DFT results

Al₄Ga₂PdY (P4/mmm)
functional: PBEsol
DOS near E_F (about ±0.4 eV): 0.219 states/eV per atom

Zr₂Al₄C₅ (R3̄m), La-on-Zr substitution (La_Zr), 1 in 8
functional: HSE06
DOS near E_F (about ±0.4 eV): 0.136 states/eV per atom

L10 IrNb, Rh-on-Nb substitution (Rh_Nb), 25% Rh
functional: HISS
DOS near E_F (about ±0.4 eV): 0.370 states/eV per atom

YB₆ (Pm3̄m), Re-on-Y substitution (Re_Y), 1 in 8
functional: optB88-vdW
DOS near E_F (about ±0.4 eV): 0.132 states/eV per atom

Ti₃Nb₂C₅ (C2/m), neutral H in an interstitial position (Hᵢ), 30-atom cell
functional: r2SCAN
DOS near E_F (about ±0.4 eV): 0.280 states/eV per atom

CdLi₂Ge (Fm3̄m)
functional: PBEsol
DOS near E_F (about ±0.4 eV): 0.271 states/eV per atom

Bi₂AuSb (R3̄m), neutral vacancy on the Bi sublattice (V_Bi), 28-atom cell
functional: r²SCAN+SOC
DOS near E_F (about ±0.4 eV): 0.477 states/eV per atom

Mg2PtPd (Cmmm), neutral Pd-on-Pt antisite, 32-atom cell
functional: WC
DOS near E_F (about ±0.4 eV): 0.254 states/eV per atom